First-principles data

Q: What does PET-OMat-S (machine-learned potential) give for Ti5WZn2 (space group I4/mmm)?
A: The elastic tensor component C44 is 65.83 GPa, the polycrystalline Poisson's ratio ν (Hill average) is 0.377, the polycrystalline longitudinal sound velocity is 4.719 km/s, the polycrystalline shear wave velocity is 2.097 km/s and the θ_D from the mean sound velocity is 278.4 K.

Q: What does PET-MAD-S 1.6 (machine-learned potential) give for In2PSb (space group R3m, rhombohedral)?
A: The elastic tensor component C44 is 21.46 GPa, the polycrystalline Poisson's ratio ν (Hill average) is 0.301, the Vickers hardness (empirical model) is 3.597 GPa, the polycrystalline longitudinal sound velocity is 3.980 km/s, the polycrystalline shear wave velocity is 2.125 km/s and the θ_D from the mean sound velocity is 227.2 K.

Task: estimate the DFT-PBEsol result for intermetallic SrLaAuIn (space group F-43m, cubic).
Answer: elastic tensor component C44 24.54 GPa, Drude ħω_p (rms average over x, y and z) 4.377 eV, bulk resistivity × MFP, directional mean 14.72 10⁻¹⁶ Ω m², polycrystalline Poisson's ratio ν (Hill average) 0.347, polycrystalline longitudinal sound velocity 3.064 km/s and polycrystalline shear wave velocity 1.484 km/s

Task: estimate the PET-MAD-S 1.6+D3(BJ) (machine-learned potential) result for Ga7AlAs7Sb (space group R3m, rhombohedral).
Answer: elastic tensor component C44 35.32 GPa, polycrystalline Poisson's ratio ν (Hill average) 0.245, Vickers hardness (empirical model) 5.939 GPa, polycrystalline longitudinal sound velocity 4.735 km/s, polycrystalline shear wave velocity 2.750 km/s and θ_D from the mean sound velocity 318.6 K

Task: estimate the SevenNet-l3i5 (machine-learned potential) result for ZnHfO3 (zinc hafnium oxide) (space group R3c, rhombohedral).
Answer: elastic tensor component C44 69.98 GPa, polycrystalline Poisson's ratio ν (Hill average) 0.288, polycrystalline longitudinal sound velocity 5.460 km/s, polycrystalline shear wave velocity 2.980 km/s and θ_D from the mean sound velocity 433.6 K

Q: What does PET-MAD-S 1.6 (machine-learned potential) give for Sn5Se4Te (space group R-3m, rhombohedral)?
A: The elastic tensor component C44 is 37.35 GPa, the polycrystalline Poisson's ratio ν (Hill average) is 0.278, the polycrystalline longitudinal sound velocity is 3.610 km/s, the polycrystalline shear wave velocity is 2.001 km/s and the θ_D from the mean sound velocity is 217.5 K.

Task: estimate the PET-OMat-S (machine-learned potential) result for Mg3BeSTe3 (space group R3m, rhombohedral).
Answer: elastic tensor component C44 15.29 GPa, polycrystalline Poisson's ratio ν (Hill average) 0.324, polycrystalline longitudinal sound velocity 4.226 km/s, polycrystalline shear wave velocity 2.155 km/s and θ_D from the mean sound velocity 235.9 K

Q: What does PET-OMAD-S (machine-learned potential) give for La2O2Te (space group I4/mmm, tetragonal)?
A: The elastic tensor component C44 is 16.00 GPa, the polycrystalline Poisson's ratio ν (Hill average) is 0.281, the polycrystalline longitudinal sound velocity is 4.044 km/s, the polycrystalline shear wave velocity is 2.231 km/s and the θ_D from the mean sound velocity is 267.3 K.

Q: What does PET-OMAD-S (machine-learned potential) give for Ga2AlP2N (space group I-4m2)?
A: The elastic tensor component C44 is 66.02 GPa, the polycrystalline Poisson's ratio ν (Hill average) is 0.288, the Vickers hardness (empirical model) is 7.672 GPa, the polycrystalline longitudinal sound velocity is 6.560 km/s, the polycrystalline shear wave velocity is 3.581 km/s and the θ_D from the mean sound velocity is 463.0 K.

Q: What does PET-OMat-S (machine-learned potential) give for intermetallic RhAg2 (space group I4/mmm, tetragonal)?
A: The elastic tensor component C44 is 53.56 GPa, the polycrystalline Poisson's ratio ν (Hill average) is 0.350, the polycrystalline longitudinal sound velocity is 4.087 km/s, the polycrystalline shear wave velocity is 1.964 km/s and the θ_D from the mean sound velocity is 258.5 K.

Q: What does PET-OMAD-S (machine-learned potential) give for CGe8Si3 (space group P3m1, trigonal)?
A: The elastic tensor component C44 is 40.10 GPa, the polycrystalline Poisson's ratio ν (Hill average) is 0.262, the Vickers hardness (empirical model) is 6.680 GPa, the polycrystalline longitudinal sound velocity is 5.405 km/s, the polycrystalline shear wave velocity is 3.071 km/s and the θ_D from the mean sound velocity is 374.6 K.

Task: estimate the PET-OMAD-S (machine-learned potential) result for CuSn2Sb (space group R3m).
Answer: elastic tensor component C44 22.79 GPa, polycrystalline Poisson's ratio ν (Hill average) 0.365, polycrystalline longitudinal sound velocity 3.400 km/s, polycrystalline shear wave velocity 1.568 km/s and θ_D from the mean sound velocity 183.1 K